Simulation summary

When the C-C pair (C_{B}–C_{B}) in cubic BN (F-43m, cubic) (charge -1, spin 1/2, about C1 symmetry, nucleus: B with 4 N at 1.49 to 1.59 Å, 2.81 Å from the atom with the most spin) is calculated with r²SCAN on HSE06 geometries (remark: this charge is never the stable one), the quadrupole coupling eQVzz/h of ¹¹B is -0.86 MHz and the net spin on the atom (in its Voronoi cell) is 0.004 electrons.
We ran r²SCAN on HSE06 geometries on the B-vacancy pair (B_{Si}–Va_{Si}) in zinc-blende SiC (3C polytype, charge -1, spin 1, about Cs symmetry, nucleus: B with 4 C at 1.66 to 1.79 Å, part of the defect, 4.96 Å from the atom with the most spin) (remark: the ground state is unsure; may be spin-contaminated; the sign means little, as η is near 1) and found that its quadrupole coupling eQVzz/h of ¹¹B is -0.60 MHz.
We ran HSE06 on the B-B pair (B_{Si}–B_{Si}) in sinoite (Si2N2O) (charge -1, spin 1/2, about C1 symmetry, nucleus: B with 1 O at 1.47 Å and 3 N at 1.55 to 1.69 Å, part of the defect, 1.69 Å from the atom with the most spin) and found that its quadrupole coupling eQVzz/h of ¹¹B is 0.84 MHz, its field-gradient asymmetry η is 0.87, its net spin on the atom (in its Voronoi cell) is -0.011 electrons, its net s spin on the atom (in its PAW sphere) is -0.004 electrons and its net p spin on the atom (in its PAW sphere) is -0.013 electrons.